First-principles data

Task: estimate the r2SCAN+rVV10 result for Bi2IrSe5 (P-3m1, #164).
Answer: ρ 8.13 g/cm^3, decomposition energy ΔE_d (compound minus competing phases) 189 meV atom⁻¹, cohesive energy 3.52 eV atom⁻¹ and DOS at E_F 0.45 per eV per atom

Q: What does r2SCAN+rVV10 give for CaIrAs (P213, #198)?
A: The ρ is 7.95 g/cm^3, the decomposition energy ΔE_d (compound minus competing phases) is 65 meV atom⁻¹, the cohesive energy is 5.12 eV atom⁻¹ and the DOS at E_F is 0.20 per eV per atom.

Q: What does DFT-r2SCAN give for Ba2TaO5 (P-1, #2)?
A: The ρ is 7.13 g/cm^3, the decomposition energy ΔE_d (compound minus competing phases) is 39 meV atom⁻¹ and the cohesive energy is 6.30 eV atom⁻¹.

Task: estimate the r2SCAN+D4 result for C14H6N6Se (P-1, #2).
Answer: ρ 2.04 g/cm^3 and decomposition energy ΔE_d (compound minus competing phases) 277 meV atom⁻¹